Task: estimate the r2SCAN+rVV10 result for a loss peak (mostly the O-H stretch of hydrogen-bonded OH bonded to two Hf) in the infrared difference spectrum (after less before, reacting groups only, field normal to the surface, 20 cm-1 line width) of the step OH* + MeSO3H → O3SMe* + H2O on hydroxylated m-HfO<sub>2</sub>(-111) with 2.3 terminal and 2.3 bridging OH groups per nm² (computational cell 1.3 nm² in area) (remark: not checked against measurements; the product may have lower forms).
Answer: IR band strength lost per cell, taken as that of one line with the same peak amplitude 38 km/mol

Q: What does r2SCAN+rVV10 give for a loss peak (mostly the bend of NH bonded to two Si) in the infrared difference spectrum (after less before, reacting groups only, field normal to the surface, 20 cm-1 line width) of the step Ru(chd)(CO)3 → Ru(chd)(CO)2* + CO (chd = 1,3-cyclohexadiene) on β-Si<sub>3</sub>N<sub>4</sub>(0001) covered with NH<sub>2</sub> (6.0 nm⁻²) and NH (6.0 nm⁻²) (computational cell 1.5 nm² in area) (remark: not checked against measurements; the product may have lower forms)?
A: The IR band strength lost per cell, taken as that of one line with the same peak amplitude is 24 km/mol.

Q: What does r2SCAN+rVV10 give for a loss peak (mostly the O-H stretch of OH bonded to Hf; the higher in wavenumber of 2 such) in the infrared difference spectrum (after less before, reacting groups only, field normal to the surface, 20 cm-1 line width) of the step Hf-O-H* + InMe3 → Hf-O-InMe2* + CH4 (earlier: HfCl4 binds at O-H and loses Cl as HCl, then H2O replaces the grafted group's Cl with OH, releasing HCl (three times)) on OH-terminated α-cristobalite SiO<sub>2</sub>(101) with 4.9 single Si-OH groups per nm² (computational cell 1.6 nm² in area) (remark: not checked against measurements; the product may have lower forms)?
A: The IR band strength lost per cell, taken as that of one line with the same peak amplitude is 100 km/mol.